(0001)-oriented beta-Si3N4 with 6.0 NH2 plus 6.0 NH per nm² of surface, one impact of a neutral 25 eV Ar atom, incident along the normal, on a line that passes 1.55 Å from H 0.1 Å above the top and 0.40 Å from H 0.8 Å below the top, slab at 0 K, depths below the host's highest atom, negative above it by r2SCAN molecular dynamics (remark: one trajectory, not a mean) -> slab KE at t = 1.2 fs 0.00 eV, slab KE at t = 7.1 fs 0.00 eV, slab KE at t = 13 fs 0.02 eV, slab KE at t = 19 fs 0.27 eV, slab KE at t = 26 fs 2.64 eV, slab KE at t = 28.7 fs 4.51 eV
Si0.5Ge0.5(100)-(2×1), with one Cl on each dimer atom, one impact of a neutral 15 eV Ar atom, incident along the normal, aimed at a point 0.1 Å from the highest Si atom, on a line that passes 0.64 Å from Cl 1.9 Å above the top and 0.10 Å from Si at the top, slab at 0 K, depths below the host's highest atom, negative above it by r2SCAN molecular dynamics (remark: one trajectory, not a mean) -> slab KE at t = 476.3 fs 4.05 eV
bare TiN(100), one impact of a neutral 15 eV Ar atom, incident along the normal, on a line that passes 1.08 Å from N at the top and 1.12 Å from Ti 0.2 Å below the top, slab at 0 K, depths below the host's highest atom, negative above it by r2SCAN molecular dynamics (remark: one trajectory, not a mean) -> slab KE at t = 61.5 fs 3.71 eV, slab KE at t = 81.2 fs 3.68 eV, slab KE at t = 98 fs 5.36 eV, slab KE at t = 112 fs 5.91 eV, slab KE at t = 126.1 fs 5.73 eV, slab KE at t = 140.1 fs 5.52 eV
trimethylsilylated amorphous SiO2 (2.1 OSiMe3 and 2.1 OH per nm²), one impact of a neutral 25 eV Ar atom, normal incidence, impact parameters 1.65 Å to H (1.5 Å above the surface) and 0.92 Å to O (1.2 Å below), slab at 0 K, depth measured from the topmost host atom, positive inward by r2SCAN molecular dynamics (remark: the total energy wasn't well conserved; one trajectory, not a mean; a learned potential made the glass) -> slab KE at t = 1.2 fs 0.00 eV, slab KE at t = 7.1 fs 0.00 eV, slab KE at t = 13 fs 0.01 eV, slab KE at t = 19 fs 0.09 eV, slab KE at t = 25 fs 0.43 eV, slab KE at t = 31.1 fs 0.75 eV
fluorinated (-111) facet of m-HfO2 carrying 18.3 F per nm², one impact of a neutral 50 eV Kr atom, normal incidence at 0 K, aimed 0.1 Å off the highest Hf, the path missing an F 1.8 Å above the top by 0.54 Å and a top-level Hf by 0.10 Å, z measured downward from the host's highest atom, negative above it by r2SCAN molecular dynamics (remark: one trajectory, not a mean) -> slab KE at t = 43.8 fs 25.11 eV, slab KE at t = 55 fs 29.60 eV, slab KE at t = 102.1 fs 18.25 eV, slab KE at t = 125.1 fs 16.24 eV, slab KE at t = 144.7 fs 14.94 eV, slab KE at t = 186 fs 12.54 eV